Simulation summary

ZnGeAs2 (Pmm2)
functional: PET-OMAD-S (machine-learned potential)
relative energy vs. I-42d ordering: 18.06 meV per atom

chalcopyrite CdGeP2 (I-42d), I-4 order
functional: PBEsol
relative energy vs. I-42d ordering: 0.000 meV per atom

CdSnSb2 (Pmn21)
functional: LDA
remark: doubtful: it includes the strain energy of another functional's geometry
relative energy vs. I-42d ordering: 34.42 meV per atom

ordered MgS0.5Te0.5 (P1)
functional: LAK
remark: doubtful: it includes the strain energy of another functional's geometry
relative energy vs. I-42d ordering: 22.22 meV per atom

CdSnP2 (P-4m2)
functional: PBEsol0
remark: doubtful: it includes the strain energy of another functional's geometry
relative energy vs. I-42d ordering: 26.00 meV per atom

ZnGeP2 (Pmn21)
functional: AM05
relative energy vs. I-42d ordering: 60.74 meV per atom

CdSiAs2 (Pmn21)
functional: MS-B86bl
remark: doubtful: it includes the strain energy of another functional's geometry
relative energy vs. I-42d ordering: 88.61 meV per atom

HgSnAs2 (Pmn21)
functional: SevenNet-0 (machine-learned potential)
relative energy vs. I-42d ordering: 14.77 meV per atom

BeSiSb2 (Pmm2)
functional: HSE06
remark: doubtful: it includes the strain energy of another functional's geometry
relative energy vs. I-42d ordering: 2.905 meV per atom

AgAlS2 (P-4m2)
functional: PBEsol
relative energy vs. I-42d ordering: 33.62 meV per atom

Hf2Pt2GaBi (Pmn21)
functional: r²SCAN
relative energy vs. I-42d ordering: 3.167 meV per atom

Ta2Co2AlAs (Pmm2)
functional: HSE06
relative energy vs. I-42d ordering: 4.245 meV per atom

In2SnSe (Pmn21)
functional: PBEsol
relative energy vs. I-42d ordering: 20.68 meV per atom

CuAsN2 (Fdd2), I-4 order
functional: PET-MAD-S 1.6 (machine-learned potential)
relative energy vs. I-42d ordering: 0.000 meV per atom

CuAlS2 (Pmn21)
functional: LDA
remark: doubtful: it includes the strain energy of another functional's geometry
relative energy vs. I-42d ordering: 92.69 meV per atom

Hf2RuPdP2 (Cm)
functional: MACE-MPA-0 (machine-learned potential)
relative energy vs. I-42d ordering: 8.714 meV per atom